Calculated properties

Q: What does r2SCAN on r2SCAN+rVV10 geometries give for a C atom (in a molecule with no bond to the surface; bonded to 3 H and Ga; C-Ga 1.96 Å) of intact adsorbed GaMe3 on amorphous SiO$_{2}$ with a surface OH density of 4.1 nm⁻² (coverage 0.69 per nm²) (remark: one small patch, and a learned potential made the glass; the surface is metastable, as it has a lower form)?
A: The C Bader charge (ground state) is -0.45 e, the Bader charge of C with the core hole (hole charge included) is -1.25 e and the Bader electron gain ΔN of the adsorbate in response to core ionization (overestimates the transferred charge) is 0.07.

Q: What does DFT-r2SCAN give for one C atom captured by the Ta monovacancy in TaN (P$\bar{6}$m2) (C next to 1 N, host N displaced off the lattice sites)?
A: The net Bader charge of carbon is -0.60 e and the carbon atomic volume V from Bader partitioning is 7.7 Å³.

Q: What does r2SCAN on r2SCAN+rVV10 geometries give for a C atom (bonded to 3 H and C) of intact adsorbed BuSH on p(2×2)-O/Ir(111) (0.25 ML, fcc hollow) (coverage 0.98 per nm²)?
A: The C Bader charge (ground state) is 0.00 e, the Bader charge of C with the core hole (hole charge included) is -1.10 e and the Bader electron gain ΔN of the adsorbate in response to core ionization (overestimates the transferred charge) is 0.29.

Task: estimate the r2SCAN on r2SCAN+rVV10 geometries result for a C atom (in C2H5Al; bonded to 2 H, C and Al) of the adsorbed product of the step O-H* + O-AlEt2* → (O)2AlEt* + C2H6 (earlier: AlEt3 monomer binds at O-H and loses Et as C2H6) on hydroxylated α-Al$_{2}$O$_{3}$(0001) surface with 15.3 bridging OH groups per nm² (coverage 0.73 per nm²) (remark: the product may have lower forms).
Answer: C Bader charge (ground state) -0.62 e, Bader charge of C with the core hole (hole charge included) -1.31 e and Bader electron gain ΔN of the adsorbate in response to core ionization (overestimates the transferred charge) 0.11

Task: estimate the r2SCAN on r2SCAN+rVV10 geometries result for a C atom (bonded to H and 2 C, and to Si of the surface) of intact adsorbed MgCp2 on clean Si-Co-Si trilayer-terminated CoSi$_{2}$(111) (coverage 0.91 per nm²) (remark: partly dissociated, with a bond stretched by over 18%).
Answer: C Bader charge (ground state) -0.40 e, Bader charge of C with the core hole (hole charge included) -1.32 e and Bader electron gain ΔN of the adsorbate in response to core ionization (overestimates the transferred charge) 0.56

Task: estimate the r2SCAN on r2SCAN+rVV10 geometries result for a C atom (bonded to 2 H, N and C; one of 3 alike) of intact adsorbed NEt3 on clean (100) surface of TiN (coverage 0.86 per nm²).
Answer: C Bader charge (ground state) 0.34 e

Task: estimate the r2SCAN on r2SCAN+rVV10 geometries result for a C atom (bonded to 2 H, O and C; one of 4 alike) of gaseous tetraethoxysilane (Si(OEt)4) (isolated molecule).
Answer: C Bader charge (ground state) 0.56 e and Bader charge of C with the core hole (hole charge included) -0.56 e

Task: estimate the r2SCAN on r2SCAN+rVV10 geometries result for a C atom (bonded to 3 H and Al; one of 2 alike) of intact adsorbed AlMe2F on clean Cu(111) surface (coverage 1.14 per nm²).
Answer: C Bader charge (ground state) -0.73 e, Bader charge of C with the core hole (hole charge included) -1.37 e and Bader electron gain ΔN of the adsorbate in response to core ionization (overestimates the transferred charge) 0.39

Task: estimate the r2SCAN on r2SCAN+rVV10 geometries result for a C atom (in a molecule with no bond to the surface; bonded to 2 H and 2 C; one of 2 alike) of intact adsorbed Ru(EtCp)2 on bare NiAl(110) (coverage 1.08 per nm²).
Answer: C Bader charge (ground state) 0.05 e

Q: What does r2SCAN on r2SCAN+rVV10 geometries give for a C atom (in C4H13HfN2O; bonded to 3 H and N; one of 4 alike) of the adsorbed product of the step O-Hf(NMe2)3* + H2O → O-Hf(NMe2)2(OH)* + HNMe2 (earlier: Hf(NMe2)4 binds at O-H and loses NMe2 as HNMe2) on HfO$_{2}$($\bar{1}$11) (monoclinic, hydroxylated, 2.3 terminal OH nm⁻² + 2.3 bridging OH nm⁻²) (coverage 0.76 per nm²) (remark: the product may have lower forms)?
A: The C Bader charge (ground state) is 0.19 e, the Bader charge of C with the core hole (hole charge included) is -0.83 e, the Bader electron gain ΔN of the adsorbate in response to core ionization (overestimates the transferred charge) is 0.19 and the initial-state C 1s CLS range over like atoms (max − min) is 0.17 eV.

Task: estimate the r2SCAN on r2SCAN+rVV10 geometries result for a C atom (bonded to 3 H and Al, and to Ru of the surface) of intact adsorbed AlMe2Cl on clean (110) surface of RuAl (coverage 1.00 per nm²) (remark: at best metastable, as a reacted form is lower).
Answer: C Bader charge (ground state) -0.60 e, Bader charge of C with the core hole (hole charge included) -1.30 e and Bader electron gain ΔN of the adsorbate in response to core ionization (overestimates the transferred charge) 0.57

Q: What does r2SCAN on r2SCAN+rVV10 geometries give for a C atom (bonded to 3 H and O; one of 3 alike) of gaseous trimethoxyborane (B(OMe)3) (isolated molecule)?
A: The C Bader charge (ground state) is 0.52 e and the Bader charge of C with the core hole (hole charge included) is -0.57 e.

Task: estimate the r2SCAN on r2SCAN+rVV10 geometries result for a C atom (bonded to 3 C and La; one of 3 alike) of gaseous tris(isopropylcyclopentadienyl)lanthanum (La(iPrCp)3) (isolated molecule).
Answer: C Bader charge (ground state) -0.12 e, Bader charge of C with the core hole (hole charge included) -1.25 e and initial-state C 1s CLS range over like atoms (max − min) 0.05 eV

Task: estimate the r2SCAN on r2SCAN+rVV10 geometries result for a C atom (bonded to H and 2 C; one of 3 alike) of intact adsorbed pyridine on bare Ge(100), with buckled dimers (p(2×2)) (coverage 0.78 per nm²).
Answer: C Bader charge (ground state) 0.11 e and initial-state C 1s CLS range over like atoms (max − min) 0.27 eV

Task: estimate the r2SCAN on r2SCAN+rVV10 geometries result for a C atom (bonded to H and 2 C) of intact adsorbed MgCp2 on clean Rh(111) surface (coverage 1.01 per nm²) (remark: partly dissociated, with a bond stretched by over 18%; at best metastable, as a reacted form is lower).
Answer: C Bader charge (ground state) -0.11 e, Bader charge of C with the core hole (hole charge included) -1.24 e and Bader electron gain ΔN of the adsorbate in response to core ionization (overestimates the transferred charge) 0.82

Task: estimate the r2SCAN on r2SCAN+rVV10 geometries result for a C atom (in C2H6Ga; bonded to 3 H and Ga; C-Ga 1.97 Å) of reacted GaMe3 (split into C2H6Ga (on O) and CH3 (on Ga)) on pristine am-InGaZnO$_{4}$ surface (coverage 0.86 per nm²) (remark: one small patch, and a learned potential made the glass; other products may be lower).
Answer: C Bader charge (ground state) -0.48 e, Bader charge of C with the core hole (hole charge included) -1.23 e and Bader electron gain ΔN of the adsorbate in response to core ionization (overestimates the transferred charge) 0.17